Computed values

## pristine tungsten (100) surface, one impact of a neutral 8 eV He atom, incident along the normal, on a line that passes 1.36 Å from W at the top and 1.23 Å from W 1.5 Å below the top, slab at 0 K, depths below the host's highest atom, negative above it
r2SCAN molecular dynamics results
remark: one trajectory, not a mean
E_kin,proj(t = 0.7 fs): 7.97 eV
E_kin,proj(t = 4 fs): 7.88 eV
E_kin,proj(t = 7.3 fs): 7.63 eV
E_kin,proj(t = 10.8 fs): 6.91 eV
E_kin,proj(t = 14.6 fs): 4.73 eV
E_kin,proj(t = 19.1 fs): 3.99 eV

## Si(100)-(2×1), with one Br on each dimer atom, one impact of a neutral 25 eV Ar atom, incident along the normal, on a line that passes 0.93 Å from Br 2.1 Å above the top and 0.70 Å from Si at the top, slab at 0 K, depths below the host's highest atom, negative above it
r2SCAN molecular dynamics results
remark: one trajectory, not a mean
E_kin,proj(t = 1.2 fs): 25.02 eV
E_kin,proj(t = 7.1 fs): 24.97 eV
E_kin,proj(t = 13 fs): 24.29 eV
E_kin,proj(t = 19.2 fs): 20.10 eV
E_kin,proj(t = 26.8 fs): 8.85 eV
E_kin,proj(t = 28.6 fs): 7.78 eV